We ran PET-MAD-S 1.6 (machine-learned potential) on intermetallic Zr2Ga3 [Cmcm, orthorhombic] and found that its minimum optical phonon frequency ω_min at the Γ point (imaginary modes negative) is 64.35 cm-1.

We ran PET-OMAD-S (machine-learned potential) on Zn3MgTeSe3 [Cm, monoclinic] and found that its minimum optical phonon frequency ω_min at the Γ point (imaginary modes negative) is 45.20 cm-1.

When LiAgPb2Te2F2 [P-4m2] is calculated with GGA-PBEsol, the minimum optical phonon frequency ω_min at the Γ point (imaginary modes negative) is 36.35 cm-1.

When the manganese platinum oxide MnPtO4 [C2/m, monoclinic] is calculated with SevenNet-l3i5+D3(BJ) (machine-learned potential), the minimum optical phonon frequency ω_min at the Γ point (imaginary modes negative) is 146.9 cm-1.

We ran PET-MAD-S 1.6 (machine-learned potential) on AlGaPSb [P3m1, trigonal] (+2.25% shear, axes [0001] and [11-20]) and found that its minimum optical phonon frequency ω_min at the Γ point (imaginary modes negative) is 62.31 cm-1.

When intermetallic YPdAl5 [P4/mmm, tetragonal] is calculated with PET-OMAD-S (machine-learned potential), the minimum optical phonon frequency ω_min at the Γ point (imaginary modes negative) is 127.2 cm-1.

We ran MACE-MPA-0 (machine-learned potential) on the indium germanide InGe2 [I4/mmm, tetragonal] (remark: doubtful: it relaxed to a cell whose proportions differ from the given one's by over 8%) and found that its minimum optical phonon frequency ω_min at the Γ point (imaginary modes negative) is 31.14 cm-1.

When the iridium tin selenide IrSnSe4 [P2/m, monoclinic] is calculated with rVV10, the minimum optical phonon frequency ω_min at the Γ point (imaginary modes negative) is 76.68 cm-1.